First-principles data

With DFT (PBEsol), we obtain for ordered Zn0.5Cd0.5SiO3 [Cm] (under biaxial strain of -0.75% in the (010) plane) a unit-cell parameter a of 11.45 Å, a lattice parameter b of 2.850 Å, a length of lattice vector c of 5.923 Å, a volumetric mass density of 5.750 g/cm³, an avg. NN distance rNN of 1.818 Å and a shortest Zn–X distance (X in the first shell) of 1.927 Å. Calculations on Ga2Al4N3Sb3 [P3m1] (under an applied pressure of 1 GPa) with r2SCAN meta-GGA yield a DOS near EF (about ±0.4 eV) of 0.263 states/eV per atom. Calculations on an ultrathin sheet of CuBi2S4 with DFT-LDA yield a DOS near EF (about ±0.2 eV) of 0.536 states/eV per atom. Calculations on HfSeS [P3m1] with DFT (PBE) yield a theoretical minimum direct band gap of 1.572 eV. Calculations on Eu3Zn4Si4 [Immm] with PBE+U yield a ΔHf of -0.41 eV/atom. Calculations on potassium cobalt fluoride [P4/mmm] (under an applied pressure of 1.5 GPa) with r2SCAN meta-GGA yield a volumetric mass density of 3.988 g/cm³, an avg. NN distance rNN of 2.169 Å, a shortest K–X distance (X in the first shell) of 2.827 Å, a longest K–X distance (X = first-shell neighbor) of 2.841 Å and a relative change in volume ΔV/V0 of -1.628 %. As measured, KCoF3 (perovskite, Pm-3m) at ambient pressure has a density of 3.82 g/cm³. With DFT (PBEsol), we obtain for MgLa2ZrO6 [P21/c] (-0.75% uniaxial strain along [100]) a unit-cell parameter a of 5.593 Å, a lattice parameter b of 5.776 Å, a length of lattice vector c of 9.783 Å, a volumetric mass density of 6.242 g/cm³, an avg. NN distance rNN of 2.140 Å and a shortest Zr–X distance (X in the first shell) of 2.077 Å. With DFT (PBEsol), we obtain for CsBa2AsBr2 [P-6m2] a lowest q = 0 optical phonon frequency ν_opt (minus sign if imaginary) of 32.69 cm⁻¹. With DFT (PBE), we obtain for InGa2Bi3 [P3m1] (under biaxial strain of +2.25% in the (10-10) plane) a V/N of 36.6 Å³/atom. With PW91, we obtain for BaZnOSe [Pm] a hole effective mass mh* harmonically averaged over directions of 0.668 m0. Calculations on Ba2ZrTiO6 [I4/mmm] (on the lattice of Pb2ZrTiO6) with DFT (PBEsol) yield a lowest q = 0 optical phonon frequency ν_opt (minus sign if imaginary) of -79.05 cm⁻¹, an average electronic part of the relative permittivity of 5.672, a long-wavelength refractive index n∞ averaged over polarisation directions of 2.382 and a refractive index difference ne − no of -0.025. With DFT (PBE), we obtain for Li16Nb2N8O [R-3] (+1.6% biaxial strain in the (0001) plane, other dimensions held) an effective mass of electrons of 1.05 m0. With DFT (PBEsol), we obtain for Ni3Sn4 [C2/m] (-1.5% [001] uniaxial strain, lateral dimensions fixed) an avg. NN distance rNN of 2.553 Å, a shortest Ni–X distance (X in the first shell) of 2.503 Å and a longest Ni–X distance (X = first-shell neighbor) of 2.724 Å. With PBE0@PBE, we obtain for double perovskite barium magnesium tungstate [Fm-3m] (-4.5% strain applied along the [001] axis) a theoretical minimum direct band gap of 5.410 eV. With optB86b-vdW, we obtain for GeCSe4 [Cc] (remark: doubtful: it includes the strain energy of another functional's geometry) a ΔHf of 0.32 eV/atom. With MACE-MPA-0 (machine-learned potential), we obtain for Nb2MnB2 [P4/mbm] a Voigt–Reuss–Hill shear modulus of 164.6 GPa, a VRH Young's modulus of 413.4 GPa, an elastic stiffness coefficient c11 of 450.8 GPa, an elastic stiffness coefficient c12 of 162.9 GPa, an elastic stiffness coefficient c13 of 214.8 GPa and an elastic stiffness coefficient c33 of 461.6 GPa.